First-principles data

* rhombohedral Li4Fe3GaO8 in R-3m: r²SCAN+U max. atomic moment 4.00 Bohr magnetons, saturation magnetisation μ_0M_s 0.00 T, E(lowest non-FM order) − E(FM) -3 meV per magnetic atom
* cubic ordered V3Sn0.5Si0.5 in Pm-3: GGA-PBEsol bulk modulus K 190 GPa
* monoclinic Sb2C4O5F12 in C2/c: r²SCAN+D4 net spin moment 0.00 μB/atom
* trigonal Fe7Co2 in P-3m1: r²SCAN rigidity modulus 99 GPa, Young's modulus of elasticity 255 GPa
* HfZr3O8 in I-42m: r²SCAN bulk modulus K 190 GPa
* orthorhombic NdAu3In3(0 1 2) in Pmmn: r²SCAN surface formation energy 0.81 J/m²
* rhombohedral LaCeN2 in R-3m: r²SCAN rigidity modulus 73 GPa, Young's modulus of elasticity 183 GPa
* monoclinic Bi2CoFeO6(1 1 0) in Cm: r²SCAN (remark: may be polar) surface formation energy 0.82 J/m²